Within DFT (r2SCAN), a neutral vacant Li site (VLi) in NaLiMnS2 (space group P1) (30-atom supercell) is found to have a mean outward shift of the defect site's first shell of neighbours of 0.061 Å and a largest shift of a host atom of 0.138 Å. A neutral Sb-on-Te antisite (site 2 of 3) in SbGaTe3 (space group P-1) (30-atom cell) was studied in r²SCAN+D3(BJ), where its mean outward shift of the defect site's first shell of neighbours equals -0.038 Å and its largest shift of a host atom equals 0.221 Å. A neutral vacant Ti site (VTi) (site 2 of 2) in WTi3O8 (space group Immm) (36-atom supercell) was studied in DFT (r2SCAN), where its mean outward shift of the defect site's first shell of neighbours equals 0.127 Å and its largest shift of a host atom equals 0.182 Å. A neutral vacant N site (VN) (next to 1 Al and 3 In) in ScIn4AlN6 (space group C2) (36-atom supercell) was studied in DFT (r2SCAN), where its mean outward shift of the defect site's first shell of neighbours equals 0.015 Å and its largest shift of a host atom equals 0.316 Å. Within DFT (r2SCAN), a neutral vacant Cu site (VCu) (4-fold site) in Ba2PdCu3Sb4 (space group P-4m2) (30-atom supercell) is found to have a mean outward shift of the defect site's first shell of neighbours of 0.091 Å and a largest shift of a host atom of 0.137 Å. Within DFT-PBEsol, a neutral vacant Pb site (VPb) (site 2 of 4) in Pb4Sn4S7Se (space group Pm) (32-atom supercell) is found to have a mean outward shift of the defect site's first shell of neighbours of 0.102 Å and a largest shift of a host atom of 0.153 Å. A neutral Si-on-Fe antisite in MnFeSi2 (space group P21) (32-atom cell) was studied in DFT (r2SCAN) (remark: doubtful), where its mean outward shift of the defect site's first shell of neighbours equals 0.022 Å and its largest shift of a host atom equals 0.221 Å. A neutral Ni antisite on the Ru site (NiRu) in RuNi3Si4 (space group R3) (32-atom supercell) was studied in DFT (r2SCAN), where its mean outward shift of the defect site's first shell of neighbours equals -0.043 Å and its largest shift of a host atom equals 0.073 Å.